{"formula": "a free-standing (001) film of 2 cation layers cut from monoclinic (P21/c) ZrO2", "case": "with 2 H2O taken up on each face per 27 Å² cell", "xc": "r2SCAN+rVV10", "remark": "not checked against measurements", "in-plane surface stress τ in the direction of the 5.13 Å cell vector (positive in tension) [N/m]": 0.19, "surface stress perpendicular to the 5.13 Å cell edge (tensile positive) [N/m]": 1.23, "magnitude of the surface shear stress along the 5.13 Å cell edge [N/m]": 0.46}